| crystal | space group | system | functional | remark | bulk modulus [GPa] |
|---|---|---|---|---|---|
| Ga5 Ni2 Ru1 Ti2 | P4/mmm | - | PBEsol | - | 152 |
| C1 Ta1 Ti1 | R3m | - | SevenNet-l3i5 (machine-learned potential) | - | 165 |
| Ge2 Nb1 Si4 Ta2 | Fmm2 | - | PBEsol | - | 179 |
| Bi1 I1 Sr2 | R-3m | - | r2SCAN | - | 23 |
| Ag1 Pb1 Sr1 | P-62m | - | PET-MAD-S 1.6 (machine-learned potential) | doubtful: it relaxed to a cell whose proportions differ from the given one's by over 8% | 36 |
| Ag2 Bi2 Ca2 S3 Se3 | Pm | - | MACE-MPA-0 (machine-learned potential) | - | 40 |
| TaTiW4 | C2/m | - | PET-MAD-S 1.6 (machine-learned potential) | - | 198 |
| Mo1 Nb1 Ta4 | C2/m | - | PBEsol | - | 212 |
| ScTaZn4 | P63mc | - | r2SCAN | - | 123 |
| Ga3Al3P4Sb2 | P3m1 | on the lattice of Ga3Al3P4As2 | PET-OMAD-S (machine-learned potential) | - | 94 |
| C6 Ge3 Nb1 Ta2 | P3m1 | - | MACE-MPA-0 (machine-learned potential) | - | 188 |
| Hg3 S1 Te2 | P3m1 | - | GAM | - | 29 |
| Mn5 Ni1 | P-62m | - | r2SCAN | - | 302 |
| Mn4 Ni5 Pt1 | C2/m | - | SevenNet-0 (machine-learned potential) | - | 127 |
| Cl5 Mn1 Rb3 | I4/mcm | - | PET-OMat-S (machine-learned potential) | - | 12 |
| VPO5 | P4/nmm | started as P4/n | HSE06 | doubtful: it relaxed to a cell whose proportions differ from the given one's by over 8% | 47 |